Calculated properties

reduced-density amorphous InGaZnO4 (ρ = 4.75 g cm⁻³), Zn atom (neighbours O at 1.94, 1.95, 1.95 and 2.01 Å; nearest metal In at 2.95 Å), defect-free, quenched sample 7 | r²SCAN (remark: not checked against measurements; a learned potential made the glass) | initial-state ΔBE(Zn 1s) vs. the Zn mean in the defect-free film: -0.53 eV
a-InGaZnO (In:Ga:Zn = 1:2:1), Zn atom (bonded to 4 O; 3.78 Å from the defect) at an O vacancy (charge 0; the missing O was bonded to 1 In, 2 Ga and 1 Zn; nearest metals Ga at 1.6 Å, In at 1.7 Å, Ga at 2.1 Å, Zn at 2.5 Å and Zn at 3.6 Å) | r²SCAN (remark: not checked against measurements; a learned potential made the glass; with the core hole its sign may differ) | initial-state ΔBE(Zn 1s) vs. the Zn mean in the defect-free film: 0.32 eV | initial-state chemical shift of the Zn 1s XPS binding energy from the same atom's defect-free value: 0.00 eV
a-InGaZnO (In:Ga:Zn = 1:1:2), Zn atom (bonded to 3 O; 3.37 Å from the defect) at an O vacancy holding one H (charge +1; as H on metal; the missing O was bonded to 2 Ga and 1 Zn; nearest metals Ga at 1.7 Å, Ga at 1.9 Å, Zn at 2.0 Å, In at 3.2 Å and Zn at 3.4 Å) | r²SCAN (remark: not checked against measurements; a learned potential made the glass; without the cell's charged background, about 0.2 eV higher per unit of positive charge; with the core hole its sign may differ) | initial-state ΔBE(Zn 1s) vs. the Zn mean in the defect-free film: 0.77 eV | initial-state chemical shift of the Zn 1s XPS binding energy from the same atom's defect-free value: -0.04 eV
amorphous In-Ga-Zn oxide (In:Ga:Zn = 4:1:1), Zn atom (bonded to 4 O; 3.97 Å from the defect) at an O vacancy (charge +2; the missing O was bonded to 1 In, 1 Ga and 2 Zn; nearest metals In at 2.3 Å, Zn at 2.4 Å, Zn at 2.5 Å, Ga at 3.1 Å and Zn at 3.2 Å) | r²SCAN (remark: not checked against measurements; a learned potential made the glass; includes a lasting rearrangement of the glass; without the cell's charged background, about 0.2 eV higher per unit of positive charge; with the core hole its sign may differ) | initial-state ΔBE(Zn 1s) vs. the Zn mean in the defect-free film: -0.43 eV | initial-state chemical shift of the Zn 1s XPS binding energy from the same atom's defect-free value: -0.16 eV